Task: estimate the PBEsol + Landauer transport result for Ta at the (221)[1-10] Σ9 STGB of fcc Cu (replacing Cu, 2.61 solute atoms per nm²) (remark: the same calculation in r2SCAN missed its lab check on pure metals' clean boundaries; may not be converged).
Answer: solute-induced increase in specific grain boundary resistance 0.533 fΩ m², AR 0.780 fΩ m², mean electron reflectivity 47.1 % and Landauer conductance per unit cross-sectional area 0.6039 ×10¹⁵ S/m²

Task: estimate the r2SCAN + Landauer transport result for interstitial B at the Σ7 (321)[-111] symmetric tilt grain boundary in CsCl-type NiAl (areal solute density 3.26 atoms/nm²) (remark: this method missed its lab check on pure metals' clean boundaries; may not be converged).
Answer: solute-induced increase in specific grain boundary resistance -0.072 fΩ m², AR 0.667 fΩ m², mean electron reflectivity 41.2 % and Landauer conductance per unit cross-sectional area 0.6166 ×10¹⁵ S/m²

Task: estimate the PBEsol + Landauer transport result for P at the Σ5 (310)[001] symmetric tilt boundary in body-centred cubic Mo (interstitial solute, areal density 3.19 nm⁻²) (remark: the same calculation in r2SCAN missed its lab check on pure metals' clean boundaries; the solute changed the boundary's structure; may not be converged).
Answer: solute-induced increase in specific grain boundary resistance 0.136 fΩ m², AR 0.774 fΩ m², mean electron reflectivity 49.5 % and Landauer conductance per unit cross-sectional area 0.6400 ×10¹⁵ S/m²

Q: What does PBEsol + Landauer transport give for titanium at the Σ5 [001](210) symmetrical tilt grain boundary in fcc rhodium (replacing Rh, 6.19 solute atoms per nm²) (remark: the same calculation in r2SCAN missed its lab check on pure metals' clean boundaries; may not be converged)?
A: The solute-induced increase in specific grain boundary resistance is 0.486 fΩ m², the AR is 0.803 fΩ m², the mean electron reflectivity is 65.3 % and the Landauer conductance per unit cross-sectional area is 0.8128 ×10¹⁵ S/m².